Relaxed structures from a DFT study of Be on Si's site next to N on C's site in SiC (P63mc); 4H polytype, on the Si site with 4 C at 1.89 to 1.90 Å and the C site with 4 Si at 1.88 to 1.90 Å

They can include metastable forms, forms that only their symmetry keeps from distorting, and reference structures, such as a clean host or a free molecule. Many lattices were held, and may come from another functional. Learned potentials proposed many of the starting structures, and made any amorphous part.

A supercell with the defect (1 Be, 79 C, 1 N and 79 Si atoms, charge -1), relaxed in r2SCAN:
160
Lattice="-6.1558 10.6622 0 7.6948 -2.6655 -10.0772 -12.3116 -5.3311 0" pbc="T T T"
Si -3.075 -5.331 -10.075
Si -4.616 -2.666 -10.074
Si -1.539 -2.666 -10.076
Si 6.155 -0.004 -10.075
C -6.156 -5.331 -8.189
C -3.078 -5.33 -8.188
C -7.694 -2.665 -8.189
C -4.617 -2.666 -8.188
C -1.541 -2.666 -8.188
C 1.539 -2.667 -8.191
C 4.617 -2.668 -8.191
C -9.232 0.002 -8.19
C -6.153 0.002 -8.191
C -3.078 -0.001 -8.189
C -0.002 0.001 -8.191
C 3.078 0 -8.191
C -10.771 2.667 -8.188
C -7.691 2.668 -8.191
C -4.611 2.669 -8.196
C -1.545 2.669 -8.196
C 1.537 2.667 -8.191
C -6.156 5.332 -8.189
C -3.078 5.325 -8.196
C 0.001 5.332 -8.19
Si -0.002 -3.554 -7.555
Si -7.692 -0.887 -7.557
Si -4.617 -0.891 -7.55
Si -1.541 -0.89 -7.556
Si 1.538 -0.888 -7.559
Si 4.618 -0.889 -7.553
Si -9.231 1.779 -7.557
Si -6.153 1.779 -7.558
Si -3.079 1.775 -7.555
Si -0.003 1.778 -7.562
Si 3.078 1.778 -7.558
Si -7.696 4.445 -7.55
Si -4.619 4.444 -7.555
Si -1.539 4.443 -7.557
Si 1.54 4.444 -7.558
Si -3.078 7.106 -7.56
Si 0.001 7.11 -7.556
Si -4.617 -6.216 -7.546
Si -6.154 -3.556 -7.546
Si -3.081 -3.556 -7.545
C -7.693 -6.218 -5.665
C -9.235 -3.553 -5.664
C -6.155 -3.555 -5.659
C -3.081 -3.555 -5.658
C -10.773 -0.888 -5.664
C -7.695 -0.888 -5.664
C -4.618 -0.891 -5.663
C -1.54 -0.888 -5.662
C 1.538 -0.888 -5.664
C -12.311 1.778 -5.663
C -9.233 1.778 -5.663
C -6.156 1.778 -5.663
C -3.078 1.777 -5.661
C -0.002 1.778 -5.665
C -10.773 4.445 -5.659
C -7.698 4.445 -5.663
C -4.618 4.443 -5.661
C -1.539 4.443 -5.662
C -6.157 7.109 -5.662
C -3.078 7.107 -5.664
Si -9.228 -5.332 -5.035
Si -6.148 -5.326 -4.993
Si -7.688 -2.668 -5.035
Si -4.617 -2.674 -4.992
Si -1.546 -2.669 -5.034
Si -12.31 0.003 -5.038
Si -9.231 0.002 -5.038
Si -6.152 -0.002 -5.033
Si -3.082 -0.005 -5.033
Si -0.002 -0.001 -5.038
Si -13.849 2.672 -5.035
Si -10.771 2.673 -5.034
Si -7.695 2.671 -5.033
Si -4.618 2.665 -5.037
Si -1.54 2.665 -5.037
Si 1.541 2.666 -5.039
Si -9.241 5.336 -4.992
Si -6.162 5.33 -5.033
Si -3.079 5.332 -5.036
Si -4.618 7.997 -5.039
C -10.773 -2.665 -3.151
C -7.695 -2.666 -3.151
C -10.772 2.665 -3.15
C -4.615 7.997 -3.15
C -9.235 -5.327 -3.147
C -4.617 -2.666 -3.139
C -12.31 0 -3.149
C -9.235 -0.001 -3.15
C -6.161 -0.002 -3.145
C -3.074 -0.001 -3.145
C 0 0 -3.15
C -13.847 2.662 -3.147
C -7.699 2.661 -3.145
C -4.617 2.664 -3.148
C -1.537 2.666 -3.149
C -12.311 5.331 -3.14
C -9.234 5.331 -3.139
C -6.154 5.335 -3.145
C -3.076 5.33 -3.148
C -7.695 7.996 -3.15
Be -10.771 6.219 -2.611
Si -7.654 -4.455 -2.536
Si -10.767 -4.445 -2.522
Si -12.309 -1.777 -2.52
Si -9.225 -1.781 -2.523
Si -6.126 -1.806 -2.536
Si -3.107 -1.806 -2.536
Si -13.848 0.893 -2.521
Si -10.77 0.896 -2.522
Si -7.693 0.888 -2.523
Si -4.618 0.88 -2.524
Si -1.541 0.884 -2.521
Si -15.383 3.557 -2.524
Si -12.3 3.594 -2.536
Si -9.242 3.593 -2.536
Si -6.162 3.555 -2.524
Si -3.078 3.553 -2.52
Si -7.733 6.207 -2.536
Si -4.62 6.219 -2.522
Si -6.161 8.881 -2.523
C -10.763 -4.442 -0.624
C -12.311 -1.779 -0.624
C -9.231 -1.778 -0.625
C -6.146 -1.8 -0.627
C -13.847 0.895 -0.624
C -10.772 0.889 -0.624
C -7.695 0.887 -0.624
C -4.616 0.885 -0.625
C -1.539 0.881 -0.624
C -15.384 3.556 -0.626
C -12.293 3.575 -0.627
C -9.248 3.572 -0.626
C -6.159 3.555 -0.625
C -3.077 3.555 -0.624
C -13.822 6.223 -0.627
C -7.72 6.222 -0.627
C -4.623 6.221 -0.624
C -9.243 8.86 -0.627
C -6.155 8.885 -0.625
N -10.771 6.219 -0.521
Si -7.692 -2.666 -0.002
Si -15.39 0.003 0.001
Si -6.152 -0.011 -0.004
Si -3.083 -0.014 -0.003
Si -16.926 2.668 -0.002
Si -13.84 2.678 -0.003
Si -10.772 2.667 -0.002
Si -7.702 2.672 -0.004
Si -4.619 2.664 -0.002
Si -18.462 5.33 0
Si -15.373 5.333 -0.003
Si -12.287 5.344 -0.008
Si -9.257 5.343 -0.009
Si -6.17 5.333 -0.004
Si -10.773 7.97 -0.01
Si -7.696 7.995 -0.004
